Calculated properties

1. bare Ta(110) slab, surface Ta atom (bonded to 10 Ta, and to O of the adsorbate; 0.1 Å above the adsorbate-free surface's top heavy atom; one of 2 alike) beside reacted OH (split into O (on Ta) and H (on Ta)), coverage 0.81 per nm²: RPBE ΔSCF on r2SCAN+rVV10 geometries (remark: other products may be lower) BE(Ta 4f7/2) relative to the Fermi edge with single-line experimental calibration 22.23 eV, Ta 4f7/2 CLS relative to the substrate component 0.67 eV